Computed values

crystal, system, method, remark, result
isolated neutral Mn–Ag atom pair, "lowest state identified, spin-unrestricted SCF", scalar-relativistic r2SCAN, -, net number of unpaired spins at a separation of 0.6 Å 2; net number of unpaired spins at a separation of 0.7 Å 2; net number of unpaired spins at a separation of 0.8 Å 2; net number of unpaired spins at a separation of 0.9 Å 2; net number of unpaired spins at a separation of 1 Å 2; net number of unpaired spins at a separation of 1.1 Å 2
an isolated pair of neutral Xe and Bi atoms, "lowest electronic state found, spin-unrestricted", scalar-relativistic ωB97M-V, unlike r2SCAN's, net number of unpaired spins at a separation of 0.7 Å 7; net number of unpaired spins at a separation of 0.8 Å 5; net number of unpaired spins at a separation of 0.9 Å 3; net number of unpaired spins at a separation of 2.8 Å 1
isolated neutral Na–W atom pair, "lowest state identified, spin-unrestricted SCF", scalar-relativistic Hartree-Fock, unlike r2SCAN's, net number of unpaired spins at a separation of 1.1 Å 5; net number of unpaired spins at a separation of 1.2 Å 5; net number of unpaired spins at a separation of 1.3 Å 5; net number of unpaired spins at a separation of 1.4 Å 5; net number of unpaired spins at a separation of 1.5 Å 5
isolated neutral Si–Ba atom pair, "lowest state identified, spin-unrestricted SCF", scalar-relativistic r2SCAN, -, net number of unpaired spins at a separation of 0.25 Å 4; net number of unpaired spins at a separation of 0.3 Å 4; net number of unpaired spins at a separation of 0.35 Å 2; net number of unpaired spins at a separation of 0.4 Å 2; net number of unpaired spins at a separation of 0.45 Å 2; net number of unpaired spins at a separation of 0.5 Å 2
isolated neutral In–Ir atom pair, "lowest state identified, spin-unrestricted SCF", scalar-relativistic r2SCAN, "spin-contaminated, so the true ground state's may differ", net number of unpaired spins at a separation of 0.45 Å 0.00; net number of unpaired spins at a separation of 0.5 Å 2
isolated neutral Al–Co atom pair, "lowest state identified, spin-unrestricted SCF", scalar-relativistic LDA, unlike r2SCAN's, net number of unpaired spins at a separation of 1.4 Å 0.00
isolated neutral He–Ne atom pair, "lowest state identified, spin-unrestricted SCF", scalar-relativistic r2SCAN, -, net number of unpaired spins at a separation of 0.25 Å 0.00; net number of unpaired spins at a separation of 0.3 Å 0.00; net number of unpaired spins at a separation of 0.35 Å 0.00; net number of unpaired spins at a separation of 0.4 Å 0.00; net number of unpaired spins at a separation of 0.45 Å 0.00; net number of unpaired spins at a separation of 0.5 Å 0.00
isolated neutral Rb–Bi atom pair, "lowest state identified, spin-unrestricted SCF", scalar-relativistic r2SCAN, -, net number of unpaired spins at a separation of 0.9 Å 0.00; net number of unpaired spins at a separation of 1 Å 0.00; net number of unpaired spins at a separation of 1.1 Å 0.00; net number of unpaired spins at a separation of 1.2 Å 0.00; net number of unpaired spins at a separation of 1.3 Å 0.00; net number of unpaired spins at a separation of 1.4 Å 0.00
an isolated pair of neutral H and Sn atoms, "lowest electronic state found, spin-unrestricted", scalar-relativistic ωB97M-V, unlike r2SCAN's, net number of unpaired spins at a separation of 0.8 Å 1
isolated neutral Ne–Mn atom pair, "lowest state identified, spin-unrestricted SCF", scalar-relativistic r2SCAN, -, net number of unpaired spins at a separation of 1.5 Å 5; net number of unpaired spins at a separation of 1.6 Å 5; net number of unpaired spins at a separation of 1.8 Å 5; net number of unpaired spins at a separation of 2 Å 5; net number of unpaired spins at a separation of 2.2 Å 5; net number of unpaired spins at a separation of 2.4 Å 5
an isolated pair of neutral Sb and Ba atoms, "lowest electronic state found, spin-unrestricted", scalar-relativistic r2SCAN, -, net number of unpaired spins at a separation of 1.5 Å 1; net number of unpaired spins at a separation of 1.6 Å 1; net number of unpaired spins at a separation of 1.8 Å 1; net number of unpaired spins at a separation of 2 Å 1; net number of unpaired spins at a separation of 2.2 Å 1; net number of unpaired spins at a separation of 2.4 Å 1
an isolated pair of neutral Y and Tc atoms, "lowest electronic state found, spin-unrestricted", scalar-relativistic LDA, unlike r2SCAN's, net number of unpaired spins at a separation of 0.4 Å 2
isolated neutral Xe–Hf atom pair, "lowest state identified, spin-unrestricted SCF", scalar-relativistic r2SCAN, "spin-contaminated, so the true ground state's may differ", net number of unpaired spins at a separation of 2.4 Å 2
isolated system of two neutral strontium atoms, "lowest state identified, spin-unrestricted SCF", scalar-relativistic r2SCAN, "spin-contaminated, so the true ground state's may differ", net number of unpaired spins at a separation of 3.5 Å 0.00
isolated neutral Ba–Lu atom pair, "lowest state identified, spin-unrestricted SCF", scalar-relativistic Hartree-Fock, unlike r2SCAN's, net number of unpaired spins at a separation of 0.5 Å 3; net number of unpaired spins at a separation of 0.8 Å 3; net number of unpaired spins at a separation of 0.9 Å 3; net number of unpaired spins at a separation of 1.2 Å 3; net number of unpaired spins at a separation of 1.6 Å 5; net number of unpaired spins at a separation of 2.4 Å 1
isolated neutral He–Mo atom pair, "lowest state identified, spin-unrestricted SCF", scalar-relativistic r2SCAN, -, net number of unpaired spins at a separation of 2.2 Å 6; net number of unpaired spins at a separation of 2.4 Å 6; net number of unpaired spins at a separation of 2.6 Å 6; net number of unpaired spins at a separation of 2.8 Å 6; net number of unpaired spins at a separation of 3 Å 6
isolated neutral P–Sb atom pair, "lowest state identified, spin-unrestricted SCF", scalar-relativistic r2SCAN, -, net number of unpaired spins at a separation of 1.3 Å 0.00; net number of unpaired spins at a separation of 1.4 Å 0.00; net number of unpaired spins at a separation of 1.5 Å 0.00; net number of unpaired spins at a separation of 1.6 Å 0.00; net number of unpaired spins at a separation of 1.8 Å 0.00; net number of unpaired spins at a separation of 2 Å 0.00
an isolated pair of neutral Ti and Cd atoms, "lowest electronic state found, spin-unrestricted", scalar-relativistic r2SCAN, -, net number of unpaired spins at a separation of 0.3 Å 0.00; net number of unpaired spins at a separation of 0.35 Å 0.00; net number of unpaired spins at a separation of 0.4 Å 2; net number of unpaired spins at a separation of 0.45 Å 2; net number of unpaired spins at a separation of 0.5 Å 2; net number of unpaired spins at a separation of 0.6 Å 4
an isolated pair of neutral Al and Cr atoms, "lowest electronic state found, spin-unrestricted", scalar-relativistic MP2, unlike r2SCAN's, net number of unpaired spins at a separation of 0.3 Å 3; net number of unpaired spins at a separation of 1 Å 1; net number of unpaired spins at a separation of 1.5 Å 1; net number of unpaired spins at a separation of 1.6 Å 5; net number of unpaired spins at a separation of 2.2 Å 7
isolated neutral Fe–As atom pair, "lowest state identified, spin-unrestricted SCF", scalar-relativistic r2SCAN, -, net number of unpaired spins at a separation of 1.2 Å 1; net number of unpaired spins at a separation of 1.3 Å 1; net number of unpaired spins at a separation of 1.4 Å 1; net number of unpaired spins at a separation of 1.5 Å 1; net number of unpaired spins at a separation of 1.6 Å 1; net number of unpaired spins at a separation of 1.8 Å 5
isolated neutral Ca–Ga atom pair, "lowest state identified, spin-unrestricted SCF", scalar-relativistic r2SCAN, -, net number of unpaired spins at a separation of 1.8 Å 3; net number of unpaired spins at a separation of 2 Å 3; net number of unpaired spins at a separation of 2.2 Å 3; net number of unpaired spins at a separation of 2.4 Å 3; net number of unpaired spins at a separation of 2.6 Å 3
isolated neutral H–Sc atom pair, "lowest state identified, spin-unrestricted SCF", scalar-relativistic ωB97M-V, unlike r2SCAN's, net number of unpaired spins at a separation of 0.3 Å 0.00; net number of unpaired spins at a separation of 0.35 Å 0.00; net number of unpaired spins at a separation of 1.4 Å 0.00
isolated neutral P–Ti atom pair, "lowest state identified, spin-unrestricted SCF", scalar-relativistic r2SCAN, -, net number of unpaired spins at a separation of 0.45 Å 1; net number of unpaired spins at a separation of 0.5 Å 1; net number of unpaired spins at a separation of 0.7 Å 3; net number of unpaired spins at a separation of 0.9 Å 3; net number of unpaired spins at a separation of 1 Å 3; net number of unpaired spins at a separation of 1.1 Å 3
an isolated pair of neutral Be and Al atoms, "lowest electronic state found, spin-unrestricted", scalar-relativistic r2SCAN, -, net number of unpaired spins at a separation of 0.6 Å 3; net number of unpaired spins at a separation of 0.7 Å 3; net number of unpaired spins at a separation of 0.8 Å 3; net number of unpaired spins at a separation of 0.9 Å 3; net number of unpaired spins at a separation of 1 Å 3; net number of unpaired spins at a separation of 1.1 Å 3
isolated neutral Zn–Pd atom pair, "lowest state identified, spin-unrestricted SCF", scalar-relativistic r2SCAN, -, net number of unpaired spins at a separation of 0.35 Å 2; net number of unpaired spins at a separation of 0.4 Å 2; net number of unpaired spins at a separation of 0.45 Å 2; net number of unpaired spins at a separation of 0.5 Å 0.00; net number of unpaired spins at a separation of 0.6 Å 0.00; net number of unpaired spins at a separation of 0.7 Å 0.00
isolated neutral Nb–W atom pair, "lowest state identified, spin-unrestricted SCF", scalar-relativistic r2SCAN, "spin-contaminated, so the true ground state's may differ", net number of unpaired spins at a separation of 2 Å 1
isolated neutral S–Os atom pair, "lowest state identified, spin-unrestricted SCF", scalar-relativistic LDA, unlike r2SCAN's, net number of unpaired spins at a separation of 1.1 Å 0.00; net number of unpaired spins at a separation of 1.8 Å 0.00
an isolated pair of neutral Si and V atoms, "lowest electronic state found, spin-unrestricted", scalar-relativistic r2SCAN, "spin-contaminated, so the true ground state's may differ", net number of unpaired spins at a separation of 0.8 Å 3; net number of unpaired spins at a separation of 1.8 Å 3; net number of unpaired spins at a separation of 2 Å 3
isolated neutral Kr–Tc atom pair, "lowest state identified, spin-unrestricted SCF", scalar-relativistic MP2, "less sure, as one determinant describes the pair poorly; unlike r2SCAN's", net number of unpaired spins at a separation of 2 Å 5
isolated neutral Tc–Ir atom pair, "lowest state identified, spin-unrestricted SCF", scalar-relativistic CCSD(T), "less sure, as one determinant describes the pair poorly; unlike r2SCAN's", net number of unpaired spins at a separation of 1.8 Å 0.00
isolated neutral Se–Tl atom pair, "lowest state identified, spin-unrestricted SCF", scalar-relativistic PBE0, unlike r2SCAN's, net number of unpaired spins at a separation of 0.4 Å 3
isolated neutral Sc–Ti atom pair, "lowest state identified, spin-unrestricted SCF", scalar-relativistic CCSD(T), "less sure, as one determinant describes the pair poorly; unlike r2SCAN's", net number of unpaired spins at a separation of 2 Å 1